First-principles data

Calculations on C substituting for O, with H added, near the a-HfO₂/a-InGa₃Zn₂O₈ interface (z = 0.1 Å into amorphous HfO₂, with z = 0 at interface 1) with r²SCAN (remark: one site in one model; one charge is only metastable; the glass itself may hold the carrier; includes a wider rearrangement of the stack; its depth differs with its charge; the same calculation in HSE06 missed its lab check) yield a +5/+1 CTL referenced to the VBM of amorphous InGa₃Zn₂O₈ of 2.33 eV and a +2/+1 CTL referenced to the VBM of amorphous InGa₃Zn₂O₈ of 1.93 eV.